| Formula | Space group | System | Method | Remark | Formation energy [eV per atom] | lab value |
|---|---|---|---|---|---|---|
| MoWN$_{2}$ | Pmm2, #25 | - | MACE-MPA-0 (machine-learned potential) | - | -0.33 | - |
| Sc3InYN5 | R3m | - | DFT (PBEsol) | doubtful: it includes the strain energy of another functional's geometry | -1.56 | - |
| MgPb2S3 | Pmn21 | - | DFT-LDA | - | -0.96 | - |
| MoSeTe | Pmmn, #59 | - | rev-vdW-DF2 | - | -0.46 | - |
| GaP | I-4m2, #119 | - | PET-MAD-S 1.6 (machine-learned potential) | - | 0.07 | GaP (zincblende, F-43m): formation enthalpy -100.4 kJ/mol (298.15 K) |
| Mg2HgZnS4 | P4mm | - | DFT (PBEsol) | - | -0.86 | - |
| Zn$_{3}$HgCd$_{2}$Te$_{6}$ | P3m1, #156 | P3m1-ordered, unlike-pair fraction 10% | DFT (PBEsol) | - | -0.32 | - |
| MgBaLi$_{4}$Si$_{2}$ | Pmm2, #25 | - | PBEsol+D3 | doubtful: it includes the strain energy of another functional's geometry | -0.24 | - |